Simulation summary

1. Ag1 B3 O5 (100) (Pna21), outermost layer O, subsurface O and B, from the bulk band edges: HSE06 electron affinity χ 5.01 eV
2. Rb2 Sn1 Te5 (101) (I4/mcm), outermost layer a half-occupied layer of RbTe, subsurface Te, from the bulk band edges: HSE06 electron affinity χ 3.38 eV
3. barytocalcite barium calcium carbonate (100), outermost layer O, subsurface 2 O, from the bulk band edges: HSE06 electron affinity χ 0.31 eV
4. As1 S3 Sc1 (101) (Pnma), outermost layer As, subsurface S and S, from the bulk band edges: HSE06 electron affinity χ 3.96 eV
5. yttrium orthoborate (YBO3) (Cmcm), (110) face, outermost layer O, subsurface B and Y2BO5, from the bulk band edges: r2SCAN electron affinity χ 0.56 eV
6. Na2 O7 V2 Zn1 (101) (P-421m), outermost layer O (out of 3 O), subsurface Na, 2 O (out of 3 O) and V, from the bulk band edges: r2SCAN electron affinity χ 4.20 eV
7. Ag2HgSnTe2Se2 (C2), (001) surface, ending in half a plane of Hg over Te, from the bulk band edges: HSE06 electron affinity χ 4.99 eV
8. angelellite (Fe4O3(AsO4)2) (P-1), (001) surface, ending in O over Fe, from the bulk band edges: HSE06 electron affinity χ 4.31 eV
9. Ba2CaO2F2 (I4/mmm), (101) surface, ending in F over Ba, from the bulk band edges: HSE06 electron affinity χ -0.08 eV
10. Cu1 Pt2 S4 (010) (P2/m), outermost layer Pt, subsurface 2 S, from the bulk band edges: HSE06 electron affinity χ 4.71 eV
11. As2 Cu1 Y1 Zn1 (11-20) (P3m1), outermost layer As2 Cu1 Y1 Zn1, subsurface As2 Cu1 Y1 Zn1, from the bulk band edges: r2SCAN electron affinity χ 3.61 eV
12. Cl1 O4 Pr1 S1 (100) (P21/c), outermost layer a half-occupied layer of O, subsurface SO, from the bulk band edges: r2SCAN (remark: 4f levels left out) electron affinity χ 3.48 eV